DFT results

compound & symmetry & system & functional & result \\
\hline
ordered AgCl$_{0.5}$Br$_{0.5}$ & I$\bar{4}$2d & (110) slab, 4.2 Å slab & HSEsol & calculated smallest direct gap 3.493 eV \\
Sn & - & (110) film, about 8 Å thick, with Si for the outermost Sn & BLYP & calculated VBM–CBM gap 0.0 eV \\
WMo2Se3Te3 & - & sheet & HSE06 hybrid DFT & calculated largest eigenvalue gap in the neighborhood of the Fermi level 1.783 eV; calculated energy separation between the highest filled and lowest empty states 1.783 eV \\
Ca$_4$Cu$_3$AgTe$_4$F$_4$ & I$\bar{4}$2m & - & r2SCAN meta-GGA & average electron effective mass 0.27 mₑ \\
YCu$_2$Sb$_2$S$_2$O$_4$ & I4/mmm & neutral Sb vacancy, 44 atoms/cell & HISS & N(E) within ~0.4 eV of E$_F$ 0.229 states/eV per atom \\
orthorhombic MnAl$_6$ & - & Sb substituting for Al (site 1 of 3), 1 out of 24 & r2SCAN meta-GGA & lattice parameter a 7.475 Å; cell parameter along the b axis 6.468 Å; cell length c 8.824 Å; average bond length at the dopant site (11 nearest neighbors) 2.850 Å; relative change in volume per atom 1.962 % \\
YFeSi & P4/nmm & Ti substituting for Y, 1 out of 8 & r2SCAN meta-GGA & lattice parameter a 4.000 Å; cell length c 6.465 Å; average bond length at the dopant site (10 nearest neighbors) 2.785 Å; relative change in volume per atom -1.745 % \\
SrCa2Au3 & P4/mmm & (101) surface, 6.9 Å film & GGA-PBEsol & E$_{surf}$ 0.8 J/m2 \\
La$_2$Zn$_3$AlGe$_4$ & C222 & - & SOGGA & N(E) within ~0.4 eV of E$_F$ 0.415 states/eV per atom \\
Mg$_3$Lu$_3$Ir$_2$Au & P$\bar{6}$2m & - & PET-MAD-S 1.6 (machine-learned potential) & formation enthalpy -0.7 eV atom⁻¹ \\
yttrium selenide fluoride (YSeF) & P6$_3$/mmc & (11$\bar{2}$0) slab, 9.9 Å slab & HISS & EA 3.9 eV \\
CsK$_2$I$_3$ & I4/mmm & - & HSEsol & bulk elastic modulus 11 GPa \\
ZrTiNbN$_3$ & C2/c & (010) slab, 9.3 Å slab & GGA-PBEsol & work function φ 3.1 eV \\
Cu2Ni4Pd & Cm & - & EAM (force field) & v$_t$ (polycrystal) 2.547 km/s; Debye temperature Θ$_D$ from the average sound velocity 372.8 K \\
Ba$_2$TiRuO$_6$ & I4/mmm & neutral O self-interstitial, pure-element reservoirs, 30-atom supercell & GGA-PBEsol & defect formation enthalpy ΔH$_f$ 2.2 eV \\
SrCa4Au2 & - & (001) film, about 8 Å thick (on the ordered crystal's own axes), with Mg for the outermost Ca & HSE06 hybrid DFT & work function φ 2.8 eV \\